## Zr-Ta-Fe-Ru compound ZrTaFeRu (P4mm)
DFT-r2SCAN results
unscreened free-carrier plasma energy ħω_p: 4.21 eV
ħω of the lowest plasmon: 20.63 eV
solar absorptance of an opaque sample: 43 %
T$_{vis}$ of a 10 nm film: 18 %
hyperbolic bandwidth: 0.00 eV
avg. Im ε$_{inter}$ for λ from 800 to 2500 nm: 31

## Mg-Pd-Sn compound Mg$_{3}$Pd$_{4}$Sn (I4/mmm)
DFT-r2SCAN results
unscreened free-carrier plasma energy ħω_p: 6.92 eV
ħω of the lowest plasmon: 12.01 eV
plasmonic figure of merit −ε′/ε″ at 633 nm: 1.6
solar absorptance of an opaque sample: 28 %
T$_{vis}$ of a 10 nm film: 56 %
hyperbolic bandwidth: 0.00 eV

## Sc$_{3}$AsSe$_{2}$ (C2/m)
DFT-r2SCAN results
unscreened free-carrier plasma energy ħω_p: 4.13 eV
unscreened plasma energy (minimum over polarisation directions): 3.81 eV
ħω of the lowest plasmon: 18.41 eV
solar absorptance of an opaque sample: 53 %
T$_{vis}$ of a 10 nm film: 70 %
hyperbolic bandwidth: 0.00 eV

## YMgAu6 (C2/m)
DFT-r2SCAN results
unscreened free-carrier plasma energy ħω_p: 5.91 eV
unscreened plasma energy (minimum over polarisation directions): 5.43 eV
plasmonic figure of merit −ε′/ε″ at 633 nm: 1.2
solar absorptance of an opaque sample: 29 %
T$_{vis}$ of a 10 nm film: 35 %
hyperbolic bandwidth: 0.00 eV

## Mn-Ni-Al compound MnNi$_{6}$Al (P4/mmm)
DFT-r2SCAN results
unscreened free-carrier plasma energy ħω_p: 5.25 eV
ħω of the lowest plasmon: 11.69 eV
plasmonic figure of merit −ε′/ε″ at 633 nm: 0.16
solar absorptance of an opaque sample: 36 %
T$_{vis}$ of a 10 nm film: 17 %
hyperbolic bandwidth: 0.00 eV

## LaRhPO (P4/nmm)
DFT-r2SCAN results
unscreened free-carrier plasma energy ħω_p: 3.41 eV
unscreened plasma energy (minimum over polarisation directions): 0.26 eV
ħω of the lowest plasmon: 14.52 eV
solar absorptance of an opaque sample: 62 %
T$_{vis}$ of a 10 nm film: 41 %
hyperbolic bandwidth: 0.47 eV

## Y2GaSi2 (C2/m)
DFT-r2SCAN results
unscreened free-carrier plasma energy ħω_p: 2.88 eV
unscreened plasma energy (minimum over polarisation directions): 2.50 eV
ħω of the lowest plasmon: 15.03 eV
solar absorptance of an opaque sample: 47 %
T$_{vis}$ of a 10 nm film: 25 %
hyperbolic bandwidth: 0.00 eV

## cobalt indium arsenide (CoInAs) (Pmn2$_{1}$)
DFT-r2SCAN results
unscreened free-carrier plasma energy ħω_p: 3.03 eV
unscreened plasma energy (minimum over polarisation directions): 1.68 eV
ħω of the lowest plasmon: 14.68 eV
solar absorptance of an opaque sample: 46 %
T$_{vis}$ of a 10 nm film: 18 %
hyperbolic bandwidth: 0.22 eV

## scandium aluminum germanide (ScAlGe) (Pnma)
DFT-r2SCAN results
unscreened free-carrier plasma energy ħω_p: 3.01 eV
unscreened plasma energy (minimum over polarisation directions): 2.39 eV
ħω of the lowest plasmon: 16.02 eV
solar absorptance of an opaque sample: 43 %
T$_{vis}$ of a 10 nm film: 24 %
hyperbolic bandwidth: 0.00 eV

## Pd$_{8}$Ge$_{2}$As (C2/m)
DFT-r2SCAN results
unscreened free-carrier plasma energy ħω_p: 4.60 eV
unscreened plasma energy (minimum over polarisation directions): 3.52 eV
plasmonic figure of merit −ε′/ε″ at 633 nm: 0.05
solar absorptance of an opaque sample: 42 %
T$_{vis}$ of a 10 nm film: 25 %
hyperbolic bandwidth: 0.00 eV

## Sr$_{2}$InTeO$_{6}$ (P2$_{1}$/c)
DFT-r2SCAN results
unscreened free-carrier plasma energy ħω_p: 2.72 eV
unscreened plasma energy (minimum over polarisation directions): 2.53 eV
ħω of the lowest plasmon: 1.31 eV
interband absorption edge: 1.63 eV
above-plasmon transparency window width: 0.31 eV
solar absorptance of an opaque sample: 75 %

## Ti-Ru-Ga compound Ti$_{4}$Ru$_{3}$Ga (P4/mmm)
DFT-r2SCAN results
unscreened free-carrier plasma energy ħω_p: 2.80 eV
unscreened plasma energy (minimum over polarisation directions): 2.28 eV
ħω of the lowest plasmon: 13.76 eV
solar absorptance of an opaque sample: 43 %
T$_{vis}$ of a 10 nm film: 13 %
hyperbolic bandwidth: 0.00 eV